When a neutral vacant phosphorus site in orthorhombic Sc3P [No. 62] (supercell of 32 atoms, under scandium-rich conditions) is calculated with DFT (LDA) (remark: doubtful: it includes the strain energy of another functional's geometry), the E_f is 1.04 eV.
When a neutral vacant potassium site in monoclinic K4AuCuAs2 [No. 12] (32-atom cell, chemical potentials of the pure elements) is calculated with DFT (PBEsol), the E_f is 1.30 eV.
When neutral antisite tantalum on the ruthenium sublattice in orthorhombic ordered Ta1.5Nb0.5WRu [No. 25] (32-atom cell, chemical potentials of the pure elements) is calculated with PET-MAD-S 1.6 (machine-learned potential), the E_f is 0.86 eV.
We ran hybrid DFT (HSE06) on a neutral vacant tin site in tetragonal NbPt6Sn [No. 123] (32-atom cell, chemical potentials of the pure elements) (remark: doubtful: it includes the strain energy of another functional's geometry) and found that its E_f is 1.18 eV.